Computed values

K3CuAu2As2 (space group C2/m) by an independent-particle absorption spectrum (r²SCAN+rVV10, shifted to HSE06's gap) → birefringence at 589 nm 1.129, refractive index at 589 nm 3.71, calculated height of the onset of absorption above the band gap 0.07 eV